First-principles data

aqueous oxidation of the Si-Si bond of SiH3-SiH3 (a cluster model of silicon) by peracetic acid with HF, 3 further explicit waters, etchant at 1 mol/L, its parts already together, one-step oxidation | r2SCAN-D4/SMD//B3LYP-D4 (remark: this method missed its lab check) | Gibbs energy barrier at 25 °C (largest rise from the reactants or any minimum reached first) 79.4 kJ/mol | log10 of the Eyring rate per bond in s⁻¹ (25 °C, 1 mol/L of preassociated etchant) -1.1
vacancy-compensated Nd-doped Pca2₁ HfO₂, Nd on 6.25% of cation sites and vacancies on 1.56% of O sites, (001) film at -2% biaxial strain, one quasi-random Hf30Nd2O63 cell | r2SCAN+rVV10 (remark: not checked against measurements) | lattice constant a 5.153 Å | lattice constant b 4.940 Å | lattice constant c 5.152 Å
non-crystalline Ga₂O₃, O atom (bonded to 3 Ga at 1.82 to 1.91 Å), defect-free, quenched sample 1 | HSE06 on r2SCAN geometries (remark: such values missed their lab check; a learned potential made the glass) | quadrupole coupling C_Q of ¹⁷O 6.38 MHz
p(2×2)-O/Ir(111) (0.25 ML, fcc hollow), F atom (bonded to Ir of the surface; one of 3 alike) of reacted ClF3 (split into Cl (on Ir) and 3 × F (on Ir)), coverage 0.98 per nm² | r2SCAN ΔSCF on r2SCAN+rVV10 geometries (remark: not checked against measurements; other products may be lower) | core-level F 1s binding-energy shift (relative to F bonded to Cl in gaseous ClF3, the mean over its unlike such atoms, after adding the adsorbate-free surface's work function) -5.63 eV | initial-state part of the F 1s shift (relative to F bonded to Cl in gaseous ClF3, the mean over its unlike such atoms, after adding the adsorbate-free surface's work function) -2.27 eV | final-state (screening) part of the F 1s shift (relative to F bonded to Cl in gaseous ClF3, the mean over its unlike such atoms, after adding the adsorbate-free surface's work function) -3.36 eV
tetragonal Zr₂Si (I4/mcm, #140), Zrᵢ defect | r²SCAN (remark: this method missed its lab check on diffusion in compounds; a lower path may exist) | migration barrier (in the basal plane) 0.36 eV | activation energy of diffusion, formation plus migration (in the basal plane, stoichiometric crystal at 300 °C) 6.65 eV
hexagonal ZrPtAl (P6̄2m, #189), r2SCAN structure | LAK | ballistic conductance per area (across the (0001) plane) 0.632 ×10¹⁵ S/m² | ballistic conductance per area (across the (10-10) plane) 0.292 ×10¹⁵ S/m² | ballistic conductance per area (across the (11-20) plane) 0.284 ×10¹⁵ S/m² | ballistic conductance per area (across the (10-11) plane) 0.561 ×10¹⁵ S/m²
amorphous oxide of In and Ga in the atomic ratio 1:2, Ga atom (bonded to 6 O; 3.71 Å from the defect) at an O vacancy holding one H (charge -1; as H on metal; the missing O was bonded to 2 In and 1 Ga; nearest metals Ga at 1.5 Å, In at 2.0 Å, In at 2.4 Å, Ga at 3.0 Å and Ga at 3.4 Å) | r²SCAN (remark: such values missed their lab check; a learned potential made the glass; metals trap two of the electrons, and in HSE06 such forms are almost never as stable as charge +1) | quadrupole coupling C_Q of ⁷¹Ga -19.9 MHz | field-gradient asymmetry η 0.66
gaseous MoHCl3, name: trichlorohydridomolybdenum | r2SCAN-D4//ωB97X-D3(BJ) (remark: the singlet is spin-contaminated, so the true gap is probably about twice this) | electronic energy of the singlet relative to the triplet 0.40 eV